[HSE06 on r2SCAN geometries] a-InGaZnO4 at a low density of 5.53 g/cm³, O atom (bonded to 1 Ga and 2 Zn; 1.70 Å from the defect) at an O vacancy holding two H (charge +2; as one H on metal and a hydroxyl; the missing O was bonded to 1 Ga and 2 Zn; nearest metals Ga at 2.1 Å, Zn at 2.2 Å, Zn at 2.5 Å, Zn at 3.3 Å and Ga at 3.9 Å) (remark: such values missed their lab check; a learned potential made the glass): ¹⁷O quadrupolar coupling constant C_Q = 3.85 MHz